Computed values

Within r2SCAN meta-GGA, CoRh3 (P-6m2, no. 187) is found to have a ħω_p (intraband, unscreened) of 5.88 eV, a lowest unscreened intraband plasma energy over electric-field directions of 3.50 eV, a lowest plasmon excitation energy of 9.15 eV, a LSPR quality factor −ε′/ε″ (λ = 633 nm) of 0.64, an α_s (opaque sample) of 24 % and a visible transmittance T_vis at a film thickness of 10 nm of 11 %.